Compound & Space group & Method & Result \\
\hline
KSr3TaO6 & R-3c & r2SCAN meta-GGA & static dielectric constant κ 19.5 \\
Ti2Re & P-3m1 & r2SCAN meta-GGA & square root of the Fermi-surface average of v_F² 3.74 10⁵ m/s \\